Task: estimate the r2SCAN result for TiNi₂ (I4/mmm).
Answer: calculated band gap Eg 0.00 eV

Task: estimate the r2SCAN result for Ti₃VGa₂N₂ (P3m1).
Answer: calculated band gap Eg 0.00 eV